Calculated properties

formula  symmetry  case  lab value  method  remark  E_surf [J/m^2]
stishovite (SiO2)  P42/mnm  (110) surface, 11.9 Å film  SiO2 (amorphous): mean surface energy 0.259 J/m² (296 K, heat of solution)  DFT-PBE  doubtful: it includes the strain energy of another functional's geometry  1.23